Simulation summary

At the PBEsol+U level, cubic rhenium trioxide shows a DOS near E_F (about ±0.4 eV) of 0.233 states/eV per atom.

According to HSE06, Ni-site Pd (Pd_{Ni}) (5-fold site) in SrNi2Ga2 (space group Cmme) (1/12 substitution) has a DOS near E_F (about ±0.4 eV) of 0.430 states/eV per atom.

According to HSE06, Ag substituting for Ti in TiMo4 (space group R-3m) (1 in 7) has a DOS near E_F (about ±0.4 eV) of 0.511 states/eV per atom.

At the PBEsol level, ScCo2Sn (space group P4/mmm) shows a DOS near E_F (about ±0.4 eV) of 0.599 states/eV per atom, a spin polarization P close to the Fermi level of 11.39 %, a G_H of 66.16 GPa, an E_Hill of 172.7 GPa, an elastic modulus C11 of 233.4 GPa and an elastic modulus C12 of 85.11 GPa.

At the LDA level, Au2SiSb5Se6 (space group Cm) (distant dopant pair) shows a DOS near E_F (about ±0.4 eV) of 0.348 states/eV per atom.

According to r²SCAN, a neutral Zn antisite on the Ni site (Zn_{Ni}) in ScNiZn3 (space group Pm-3m) (calculated in a cell of 30 atoms) has a DOS near E_F (about ±0.4 eV) of 0.444 states/eV per atom.

According to r²SCAN+SOC, Ti2W5C3N4 (space group P3m1) has a DOS near E_F (about ±0.4 eV) of 0.360 states/eV per atom.

According to r²SCAN, Hf6CoIn2 (space group P-62m) has a DOS near E_F (about ±0.4 eV) of 0.923 states/eV per atom.

At the PBEsol level, a neutral Sr antisite on the Ba site (Sr_{Ba}) in BaSr2Cu (space group R3m) (calculated in a cell of 28 atoms) shows a DOS near E_F (about ±0.4 eV) of 1.055 states/eV per atom.

According to r²SCAN+SOC, Ti substituting for Zr in MgSc2Zr (space group P4/mmm) (1 in 8) has a DOS near E_F (about ±0.4 eV) of 1.013 states/eV per atom.

At the r²SCAN level, Ca-site Hf (Hf_{Ca}) in calcium disilicide (space group I41/amd) (1/10 substitution) shows a DOS near E_F (about ±0.4 eV) of 0.264 states/eV per atom.

At the vdW-DF3-opt1 level, a neutral Zn vacancy in Sc2Zn3Al (space group P63/mmc) (36-atom cell) shows a DOS near E_F (about ±0.4 eV) of 0.827 states/eV per atom.